Computed values

ordered In₀.₇₅Ga₀.₂₅P (P4̄3m) by r2SCAN → largest squared electromechanical coupling factor for thickness-shear vibration 0.0 %, highest transverse thin-film piezoelectric coefficient e_31,f 0.04 C/m2, max. energy harvesting FoM 0 GPa
SeO2 (P212121) by r2SCAN+rVV10 and r2SCAN → largest squared electromechanical coupling factor for thickness-shear vibration 20.9 %, highest transverse thin-film piezoelectric coefficient e_31,f 0.74 C/m2, max. energy harvesting FoM 5.6 GPa
La2CuSbS5 (Ima2) by r2SCAN → largest squared electromechanical coupling factor for thickness-shear vibration 6.2 %, highest transverse thin-film piezoelectric coefficient e_31,f 0.74 C/m2, max. energy harvesting FoM 2.0 GPa
half-Heusler HfNiSn (F-43m) by r2SCAN → largest squared electromechanical coupling factor for thickness-shear vibration 0.0 %, highest transverse thin-film piezoelectric coefficient e_31,f 0.07 C/m2, max. energy harvesting FoM 0.02 GPa
CdAl₄As₄Se (R3m) by r2SCAN → largest squared electromechanical coupling factor for thickness-shear vibration 0.0 %, highest transverse thin-film piezoelectric coefficient e_31,f 0.02 C/m2, max. energy harvesting FoM 0 GPa
CaTiTeO6 (P312) by r2SCAN → largest squared electromechanical coupling factor for thickness-shear vibration 0.3 %, highest transverse thin-film piezoelectric coefficient e_31,f 0.23 C/m2, max. energy harvesting FoM 0.37 GPa
Ag₂(NH₃)₄SO₄ (P4̄2₁c) by r2SCAN+rVV10 and r2SCAN → largest squared electromechanical coupling factor for thickness-shear vibration 0.2 %, highest transverse thin-film piezoelectric coefficient e_31,f 0.05 C/m2, max. energy harvesting FoM 0.04 GPa
Ge₃TeSe₂ (P3m1) by r2SCAN+rVV10 and r2SCAN → largest squared electromechanical coupling factor for thickness-shear vibration 35.8 %, highest transverse thin-film piezoelectric coefficient e_31,f 4.20 C/m2, max. energy harvesting FoM 16.1 GPa
AgTiMoO₆ (P1) by r2SCAN and HSE06 → largest squared electromechanical coupling factor for thickness-shear vibration 1.8 %, highest transverse thin-film piezoelectric coefficient e_31,f 0.78 C/m2, max. energy harvesting FoM 3.4 GPa
ZnCoGeO4 (P4122) by r2SCAN+U and HSE06 → largest squared electromechanical coupling factor for thickness-shear vibration 0.0 %, highest transverse thin-film piezoelectric coefficient e_31,f 0.02 C/m2, max. energy harvesting FoM 0.01 GPa
CdGeN₂ (cadmium germanium nitride) (I4̄2d) by r2SCAN → largest squared electromechanical coupling factor for thickness-shear vibration 3.0 %, highest transverse thin-film piezoelectric coefficient e_31,f 0.59 C/m2, max. energy harvesting FoM 3.5 GPa
CaV₂O₄ (C222₁) by r2SCAN+U and HSE06 → largest squared electromechanical coupling factor for thickness-shear vibration 0.0 %, highest transverse thin-film piezoelectric coefficient e_31,f 0.13 C/m2, max. energy harvesting FoM 0.11 GPa
Ag₂BeSnS₄ (I4̄) by r2SCAN → largest squared electromechanical coupling factor for thickness-shear vibration 5.9 %, highest transverse thin-film piezoelectric coefficient e_31,f 0.40 C/m2, max. energy harvesting FoM 1.9 GPa
AuGaS₂ (Cc) by r2SCAN → largest squared electromechanical coupling factor for thickness-shear vibration 1.7 %, highest transverse thin-film piezoelectric coefficient e_31,f 0.23 C/m2, max. energy harvesting FoM 0.65 GPa
In₂SiTe (I4̄2d) by r2SCAN+rVV10 and r2SCAN → largest squared electromechanical coupling factor for thickness-shear vibration 0.7 %, highest transverse thin-film piezoelectric coefficient e_31,f 0.18 C/m2, max. energy harvesting FoM 0.25 GPa
BiRhS (P2₁3) by r2SCAN → largest squared electromechanical coupling factor for thickness-shear vibration 0.2 %, highest transverse thin-film piezoelectric coefficient e_31,f 0.21 C/m2, max. energy harvesting FoM 0.2 GPa
Ag₂CdSiTe₃Se (Cm) by r2SCAN+rVV10 and r2SCAN → largest squared electromechanical coupling factor for thickness-shear vibration 1.2 %, highest transverse thin-film piezoelectric coefficient e_31,f 0.20 C/m2, max. energy harvesting FoM 0.4 GPa
Ba₂ZrTiN₄ (P4mm) by r2SCAN → largest squared electromechanical coupling factor for thickness-shear vibration 3.9 %, highest transverse thin-film piezoelectric coefficient e_31,f 1.03 C/m2, max. energy harvesting FoM 5.4 GPa
wurtsalt ZnZrN2 (P3m1) by r2SCAN → largest squared electromechanical coupling factor for thickness-shear vibration 8.4 %, highest transverse thin-film piezoelectric coefficient e_31,f 2.71 C/m2, max. energy harvesting FoM 17.6 GPa
Gd3CuSnS7 (P63) by r2SCAN and HSE06 → largest squared electromechanical coupling factor for thickness-shear vibration 9.7 %, highest transverse thin-film piezoelectric coefficient e_31,f 0.81 C/m2, max. energy harvesting FoM 4.6 GPa
CoIn₂SnO₆ (R3) by r2SCAN+U and HSE06 → largest squared electromechanical coupling factor for thickness-shear vibration 1.0 %, highest transverse thin-film piezoelectric coefficient e_31,f 0.34 C/m2, max. energy harvesting FoM 1.2 GPa
Ga₄GeSb₂Te (I4̄2m) by r2SCAN+rVV10 and r2SCAN → largest squared electromechanical coupling factor for thickness-shear vibration 1.4 %, highest transverse thin-film piezoelectric coefficient e_31,f 0.30 C/m2, max. energy harvesting FoM 0.6 GPa
KGeON (Pca2₁) by r2SCAN → largest squared electromechanical coupling factor for thickness-shear vibration 0.5 %, highest transverse thin-film piezoelectric coefficient e_31,f 0.18 C/m2, max. energy harvesting FoM 0.48 GPa
K₃WO(SH)S₃ (Pmn2₁) by r2SCAN+rVV10 and r2SCAN → largest squared electromechanical coupling factor for thickness-shear vibration 1.2 %, highest transverse thin-film piezoelectric coefficient e_31,f 0.11 C/m2, max. energy harvesting FoM 0.24 GPa